r2SCAN ΔSCF gives a W atom (bonded to 1 H at 1.89 Å, 1 O at 2.33 Å and 6 W at 2.67 to 3.22 Å; bonded to the added H; in the electrode's outer plane) at H on O's site (1.3 Å outside the electrode's outer plane) in a stack of sandwich of non-crystalline HfO₂ between tungsten (110) slabs enriched in oxygen by 6.2 atoms per nm² (remark: atoms' shifts narrowly missed their lab check; one small model of the interface; the stack has a lower, rebuilt form) a W 4f BE shift vs. the same atom without the defect of -0.25 eV.